{"compound": "amorphous In2O3", "system": "O atom (of a hydroxyl; neighbours In at 2.17 Å (which has 5 O), In at 2.19 Å (5 O), In at 2.61 Å (6 O); H at 0.971 Å; 0.97 Å from the defect) at an O vacancy holding two H (charge +2; as one H on metal and a hydroxyl; the missing O was bonded to 4 In; nearest metals In at 1.9 Å, In at 2.2 Å, In at 2.3 Å, In at 2.5 Å and In at 3.7 Å)", "method": "HSE06 ΔSCF on r2SCAN geometries", "remark": "a learned potential made the glass; without the cell's charged background, about 0.2 eV higher per unit of positive charge", "O 1s core-level binding energy shift relative to the O average in the defect-free film [eV]": 2.36}
{"compound": "NaCl-type MgO with 2 Be substituted for Mg per 16 formula units", "system": "lowest arrangement found, stress-free, space group Cc, pseudocubic axes a ≤ b ≤ c", "method": "PBEsol on r2SCAN+rVV10 geometries", "remark": "this method missed its lab check", "optical dielectric constant along the a axis": 3.19, "b-axis optical permittivity": 3.19, "optical permittivity ε∞ along c": 3.16}
{"compound": "InGaZnO4", "space_group": "P2/m", "system": "Au on Ga's site, with its cations ordered, net spin 1 μB at charge +1 and 0 μB at charge 0", "method": "DD-r2SCAN", "remark": "such barriers missed their lab check, and real ones can be far lower", "classical thermal barrier for electron capture from the 1D configuration-coordinate model, starting charge state +1 [eV]": 1.03, "Marcus activation energy for electron capture by the defect in charge state +1 [eV]": 1.03, "Marcus barrier height for hole trapping at the defect with charge 0 [eV]": 0.03}
{"compound": "step c-[CH2CH2CH2CH2CH2CH2CH2CH2](ad) → c-[CH2CH2CH2CH2CH2CH2CH2CH](ad) + H(ad) on the Si-terminated (011) facet of IrSi (b < a < c)", "method": "rev-vdW-DF2", "remark": "not checked against measurements", "reaction energy with each species adsorbed separately [eV]": -0.39}
{"compound": "a-InGaZnO (In:Ga:Zn = 1:1:4)", "system": "O atom (bonded to 1 Ga and 2 Zn at 1.82 to 2.08 Å), undefected host, quenched structure no. 1", "method": "HSE06 on r2SCAN geometries", "remark": "such values missed their lab check; a learned potential made the glass", "electric quadrupole coupling constant C_Q of the O-17 nucleus [MHz]": 3.66}
{"compound": "Au on W's site in free-standing monolayer 2H-WSe2", "method": "dielectric-dependent range-separated hybrid r2SCAN", "remark": "a charge is only barely stable; such values missed their lab check", "ε(2−/−) − Ev [eV]": 2.50, "Ec − ε(2−/−) [eV]": 0.07, "defect level ε(-1/-2) with respect to the vacuum level [eV]": -3.26}
{"compound": "InAs (F-43m) with Cd replacing 3.7% of the In atoms (6.6×10²⁰ cm⁻³)", "system": "neutral dopants in a periodic supercell, lattice constants fixed at the undoped r2SCAN+rVV10 values, without SOC", "method": "HSE06 on r2SCAN geometries", "remark": "not checked against measurements", "VBM shift upon doping, with host-core alignment [eV]": 0.107, "fraction of spectral weight preserved at the valence band edge [%]": 96, "Cd contribution to the valence band maximum [%]": 2.4, "doping-induced conduction band edge shift (aligned at the host cores) [eV]": 0.074, "unfolded weight at the conduction band edge Ec [%]": 99, "Cd character at the bottom of the conduction band [%]": 1.1}
{"compound": "a-InGaZnO (In:Ga:Zn = 10:1:1)", "system": "O atom (neighbours In at 2.06 Å (which has 4 O), In at 2.20 Å (6 O), In at 2.20 Å (6 O), In at 2.42 Å (5 O); 2.83 Å from the defect) at an O vacancy (charge 0; the missing O was bonded to 2 In and 1 Ga; nearest metals Ga at 1.8 Å, In at 2.1 Å, In at 2.6 Å, In at 3.1 Å and In at 3.2 Å)", "method": "r2SCAN with a full core hole", "remark": "such values missed their lab check; a learned potential made the glass; it may ionize in a larger cell", "O K-edge absorption onset shift relative to the same atom without the defect [eV]": -0.57, "O K-edge XAS spectral centroid relative to that of the same atom in the absence of the defect [eV]": 0.06}
{"compound": "the reaction Al(CH3CH(CH2)CH3)2* + TiCl4* → Al(CH3CH(CH2)CH3)2Cl* + TiCl3* on Al-terminated Al3Ti(110)", "method": "rev-vdW-DF2", "remark": "this method puts whole depositions too far uphill", "reaction energy with each species adsorbed separately [eV]": 0.31}
{"compound": "Ag", "space_group": "Fm-3m", "system": "adsorbed atomic Cl on the (111) surface, unreconstructed, with the A step (close-packed, with a square microfacet), on the vicinal (557) surface with terraces 14.1 Å wide, one Cl per 8.6 Å of step, with Cl in the terrace's middle, bonded to 1 Ag of the terrace", "method": "PBEsol", "remark": "not checked against measurements; on a coarse k-mesh; may be a saddle", "energy relative to the most stable mid-terrace site [eV]": 0.42}
{"compound": "interstitial O in a stack of monoclinic HfO2(010) between W(110) electrodes", "system": "10.2 Å from the electrode's outer plane at interface 2, in the monoclinic HfO2, 9.4×10¹³ per cm²", "method": "HSE06", "remark": "one site in one model", "defect charge state q at the Fermi level of the electrode [e]": -2, "ΔN_Bader of the electrode due to the defect (positive for electrons gained)": -0.57, "nearest-neighbor distance of the O atom, to Hf [Å]": 2.04, "Bader charge on O [e]": -1.34}
{"compound": "(CH3)2NNH2* → N(CH3)2* + NH2* on Mo(110)", "method": "rev-vdW-DF2", "r‡(N–N), breaking bond [Å]": 1.84, "absolute value of the transition-state imaginary frequency, frozen slab [cm⁻¹]": 510, "transition-state net Bader charge of the adsorbate [e]": -0.24, "ZPE correction to Ea,fwd [eV]": -0.11}
{"compound": "GeH4 adsorbed on the amorphous Al2O3 surface carrying 7.2 OH per square nanometre", "system": "0.90 intact molecules per nm²", "method": "HSE06-D3//r2SCAN+rVV10", "remark": "not checked against measurements; one small patch, and a learned potential made the glass; the surface is metastable, as it has a lower form", "E_slab+ads − E_slab − E_ads,free [eV]": -0.47}
{"compound": "RuO(tmm) adsorbed on Ru(10-15)", "system": "tmm: trimethylenemethane", "method": "rev-vdW-DF2", "remark": "this method missed its lab check", "E_f (vs. Ru(s), CH4(g), H2O(g), H2(g)) [eV]": 1.63}
{"compound": "interstitial metal atom, Ge, in a-SiN:H with hydrogen concentration of 20 at.%", "system": "charge state 0, averaged over the lowest-energy site in each cell", "method": "r2SCAN", "remark": "this method missed its lab check; the glass is a bond-switching model; the guest binds to a flaw of the glass in some cells", "distance between Ge and the closest atom [Å]": 1.66}
{"compound": "amorphous In-Ga-Zn oxide (In:Ga:Zn = 5:1:3)", "system": "O atom (bonded to 2 In and 2 Zn; 3.59 Å from the defect) (the higher in coupling of 2 such) at interstitial H (charge +1; as a hydroxyl; nearest metals Zn at 2.6 Å, In at 2.8 Å, Zn at 2.8 Å, In at 2.9 Å and Ga at 3.0 Å)", "method": "r2SCAN", "remark": "such values missed their lab check; a learned potential made the glass; includes a lasting rearrangement of the glass; the sign means little, as η is near 1", "electric quadrupole coupling constant C_Q of the O-17 nucleus [MHz]": 2.46, "EFG asymmetry parameter η": 0.90}
{"compound": "an isolated pair of neutral Al and Hf atoms", "system": "lowest electronic state found, relative to the separate atoms", "method": "scalar-relativistic CCSD(T)", "remark": "not checked against measurements", "interatomic potential energy U(r) at r = 0.25 Å [eV]": 8874.8, "interatomic potential energy U(r) at r = 0.3 Å [eV]": 5618.4, "interatomic potential energy U(r) at r = 0.35 Å [eV]": 3735.7, "interatomic potential energy U(r) at r = 0.4 Å [eV]": 2591.8, "interatomic potential energy U(r) at r = 0.45 Å [eV]": 1851.2, "interatomic potential energy U(r) at r = 0.6 Å [eV]": 731.8}
{"compound": "bare Ru(0001) versus amorphous HfO2 with 6.7 OH per nm²", "system": "initial uptake of tricarbonyl(trimethylenemethane)ruthenium after the inhibitor acetylacetone (enol) (100 Pa; a full layer wherever it stays), precursor at 10 Pa", "method": "transition-state theory on rev-vdW-DF2//r2SCAN+rVV10 (no better than guessing on published processes)", "remark": "this method missed its lab check on sticking probabilities; first steps on ideal surfaces, not a film's selectivity; one patch of a glass that a learned potential made; this approach missed its lab check on selectivity; uptake on Ru(0001) is rough", "base-10 logarithm of the uptake rate on Ru(0001) relative to HfO2 at 150 °C": 16.2, "base-10 logarithm of the uptake rate on Ru(0001) relative to HfO2 at 250 °C": 13.0}
{"compound": "NiAl", "space_group": "Pm-3m, cubic", "system": "uniaxial tension along [100] superimposed on a constant hydrostatic pressure of 4 GPa, other stress components relaxed, stress and strain relative to the hydrostatic state", "method": "RPBE", "remark": "past the first instability in r2SCAN", "true tensile stress σ at ε = 40% [GPa]": 30.1, "true tensile stress σ at ε = 42.5% [GPa]": 32.6, "true tensile stress σ at ε = 45% [GPa]": 34.7, "true tensile stress σ at ε = 47.5% [GPa]": 36.5, "true tensile stress σ at ε = 50% [GPa]": 38.0, "true tensile stress σ at ε = 52.5% [GPa]": 39.1}
{"compound": "oxygen vacancy in amorphous mixed In–Ga oxide, metal ratio In:Ga = 3:1", "system": "180-atom cell, configuration 6", "method": "HISS", "remark": "a learned potential made the glass; not checked against measurements; corrected for the glass's own relaxation", "long-range diffusion barrier relative to the most stable site, q = +2 [eV]": 1.35}
{"compound": "gas-phase reaction [MoBr5]2 → 2 MoBr5", "method": "ωB97M(2)//PBE0-D3(BJ)", "remark": "not checked against measurements; a ground state's spin is unsure", "dissociation enthalpy at 298 K [kJ/mol]": 63.6}
{"compound": "a free-standing (110) film of 8 cation layers cut from monoclinic (P21/c) Hf0.5Zr0.5O2", "system": "Hf and Zr in alternate planes, with 3 H2O taken up on each face per 38 Å² cell", "method": "r2SCAN+rVV10", "remark": "not checked against measurements; sensitive to the arrangement of H", "mean cation–anion bond length in cation layer 1 (numbered from the higher-vacuum-level side) [Å]": 2.133, "mean cation–anion bond length in cation layer 2 (numbered from the higher-vacuum-level side) [Å]": 2.134, "mean cation–anion bond length in cation layer 3 (numbered from the higher-vacuum-level side) [Å]": 2.136, "mean cation–anion bond length in cation layer 4 (numbered from the higher-vacuum-level side) [Å]": 2.136, "mean cation–anion bond length in cation layer 5 (numbered from the higher-vacuum-level side) [Å]": 2.136, "mean cation–anion bond length in cation layer 6 (numbered from the higher-vacuum-level side) [Å]": 2.136}
{"compound": "gas-phase reaction GaF3(C2H4) → GaF3 + C2H4", "method": "CCSD(T)//PBE0-D3(BJ)", "bond dissociation enthalpy at 298 K [kJ/mol]": 65.8}
{"compound": "gaseous P(OMe)2", "system": "name: dimethoxophosphorus", "method": "B2GP-PLYP-D3(BJ)//ωB97X-D3(BJ)", "remark": "not checked against measurements", "ionization energy without geometry relaxation [eV]": 7.53, "AIE [eV]": 6.41, "vertical EA [eV]": 0.19, "EA_adiab [eV]": 0.48, "vertical detachment energy (VDE) of the anion [eV]": 0.71}
{"compound": "decomposition of adsorbed CCCCC to adsorbed CCCC and adsorbed atomic carbon on the Rh(211) surface", "method": "RPBE//rev-vdW-DF2", "activation energy from the adsorbed reactant [eV]": 1.06}
{"compound": "monoclinic (P21/c) Hf0.5Zr0.5O2 with Ge on 3.12% of the cation sites and uncompensated vacancies on 3.12% of the O sites", "system": "stress-free, one quasi-random Zr16Hf15GeO62 cell", "method": "r2SCAN+rVV10", "cell angle beta [°]": 99.3, "cell volume divided by the number of cation sites [Å³]": 34.72}
{"compound": "the aqueous cleavage of the Si-B bond of SiH2(OH)-BH3⁻ (a cluster model of boron-doped silicon) by water", "system": "3 further explicit waters, in pure water, direct path with no adduct", "method": "DLPNO-CCSD(T)/CBS//B3LYP-D4 plus ωB97M-V/SMD solvation", "remark": "this method missed its lab check", "Gibbs energy change ΔG for forming the prereaction complex from the separated reactants at 25 °C [kJ/mol]": 17.0, "TS1 Gibbs energy minus the sum of the isolated reactant Gibbs energies (H transfer, T = 25 °C) [kJ/mol]": 148.1, "ΔG(INT) vs. separated reactants (bond intact, 25 °C) [kJ/mol]": 40.7, "Gibbs energy of the second transition state relative to the separated reactants (Si-O forms and Si-B breaks, 25 °C) [kJ/mol]": 56.4, "relative Gibbs energy of the post-reaction complex (25 °C, separated reactants as zero) [kJ/mol]": -78.4}
{"compound": "otherwise clean Si(001)-2×1 with in-plane strain ε∥ = +1.5%", "system": "reaction Cl* + H* → HCl(g) (recombinative desorption) at neighbouring atoms of two dimers in one row (Si-Cl and Si-H), surface cell area 2.44 nm²", "method": "r2SCAN+rVV10", "zero-point correction to ΔE_rxn, to the separated products [eV]": -0.08}
{"compound": "Mo3Al", "space_group": "Pm-3n, cubic", "system": "off-center substitutional N at the Mo site", "method": "PBEsol + defect scattering theory", "remark": "not checked against measurements; another form has nearly the same energy", "Δρ0/c in the dilute limit [μΩ cm per at.%]": 41.7}
{"compound": "OH-terminated anatase TiO2(001) (4.7 terminal OH nm⁻²)", "system": "F atom (in C2F3O2; bonded to C; one of 3 alike) of the adsorbed product of the step OH* + CF3COOH → O2CCF3* + H2O, θ = 0.78 nm⁻²", "method": "PBEsol ΔSCF on r2SCAN+rVV10 geometries", "remark": "not checked against measurements; the real surface's full reconstruction is left out; the product may have lower forms", "F 1s CLS vs. C-bonded F in gas-phase CF3COOH [eV]": -1.24}
{"compound": "CaF2", "space_group": "Fm-3m, cubic", "system": "defect pair of O at the F position and a F-site vacancy, charge 0, atom: O with 4 Ca at 2.21 to 2.29 Å and 4 F at 2.85 Å, part of the defect", "method": "r2SCAN", "O Bader charge q (ground state) [e]": -1.46}
{"compound": "formation of Sn(OH)3(OOH) and Sn(OH)4 from H2O2 and Sn(OH)3(OSn(OH)3) in an aqueous medium", "system": "in pure water, 1 M undissociated molecules, continuum solvation only", "method": "PBE0-D3(BJ)/SMD//B3LYP-D4", "remark": "checked against only a few measurements", "Gibbs free energy of reaction at 25 °C [kJ/mol]": 9.1}